CH3CH2OH(a) → CH2CH2OH(a) + H(a) on the Ru(0001) surface with a preadsorbed chlorine density of 5.9 atoms/nm², 1.02 nm² cell by r2SCAN+rVV10//rev-vdW-DF2 (remark: the same calculation in rev-vdW-DF2 missed its lab check on clean surfaces' barriers; the barrier may be too high, as the path starts above the reactants' lowest state; any barrier to entering the layer is left out) → transition-state level on the energy profile, with the gas-phase reactant as zero -0.34 eV